orthorhombic TiNbMo5 [Fmm2, no. 42] was studied in r2SCAN, where its mean density of states in a window of roughly ±0.2 eV centred on E_F equals 0.799 states/eV per atom.
The (10-10) surface of Cu5Al [P-62m] (3.8 Å film) was studied in r2SCAN+D4, where its theoretical band gap equals 0.0 eV.
The (001) surface of tetragonal SrPt4Ga2 [P42/mnm, no. 136] (4.0 Å film) was studied in r2SCAN, where its avg. NN distance r_NN equals 2.516 Å, its distance between the top and bottom atomic planes of the slab equals 2.571 Å and its shortest nearest-neighbor distance equals 2.409 Å.
Within r2SCAN+SOC, Cd substituting for Sb in Ti10Al3Sb3 [P-62m] (1 in 6) is found to have a substitution energy of 2.1 eV.